DFT results

AuCa2Si2 (space group C2/m, monoclinic)
functional: r²SCAN
Au 5d electron count per atom (filled states): 9.7
Au 5d-band center vs. EF (occupied states): -5.25 eV
Si 3p electron count per atom (filled states): 3.6
Si 3p-band center vs. EF (occupied states): -2.51 eV

Ag3Au4Ge (space group I4/mmm)
functional: r²SCAN
average Bader volume per Ag atom: 15.8 Å^3
average Bader volume per Au atom: 19.2 Å^3
average Bader volume per Ge atom: 15.6 Å^3

CrMnTl2F6 (space group I4/mmm, tetragonal)
functional: r2SCAN+U shifted to the HSE06 gap
refractive index at 589 nm (E ⊥ c): 1.83
nc(589 nm): 1.82

W2TbTlO8 (space group C2/c, monoclinic)
functional: HSE06
remark: 4f levels left out
theoretical band gap Eg: 4.22 eV

NiCo2Ta (space group R-3m, rhombohedral)
functional: r²SCAN
local magnetic moment on Co: 0.70 Bohr magnetons
local magnetic moment on Ni: 0.04 Bohr magnetons

Sr2MgAu4Al3 (space group P-4m2)
functional: r²SCAN
ε′(633 nm): -13
imaginary part of the dielectric function at 633 nm: 15

Pt7Sr2O18 (space group P-1, triclinic)
functional: r²SCAN
average Bader volume per Sr atom: 16.4 Å^3
average Bader volume per Pt atom: 12.1 Å^3
average Bader volume per O atom: 11.0 Å^3

Ag2SrGeTe4 (space group I222, orthorhombic)
functional: r2SCAN+rVV10
bulk elastic modulus: 34 GPa

Au2AgRhLa4 (space group R-3m, rhombohedral)
functional: r²SCAN
reflectivity at 450 nm: 50 %
reflectivity at 550 nm: 52 %
reflectivity at 633 nm: 51 %
reflectivity at 650 nm: 50 %

GaIn8Mg2 (space group P4/mmm, tetragonal)
functional: r²SCAN
spectral extent of optical hyperbolicity: 0.00 eV
average interband ε₂ between 800 and 2500 nm: 85

GaRu2CaC (space group Cmcm, orthorhombic)
functional: r²SCAN
Ru 4d electron count per atom (filled states): 7.3
Ru 4d-band center vs. EF (occupied states): -2.80 eV
Ga 4s electron count per atom (filled states): 1.2
Ga 4s-band center vs. EF (occupied states): -7.24 eV
Ga 4p electron count per atom (filled states): 2.4
Ga 4p-band center vs. EF (occupied states): -2.94 eV

ScCuSe2 (space group P2_1/c, monoclinic)
functional: r²SCAN
mean net atomic charge of Cu from Bader analysis: 0.42 e
mean net atomic charge of Sc from Bader analysis: 1.77 e
mean net atomic charge of Se from Bader analysis: -1.09 e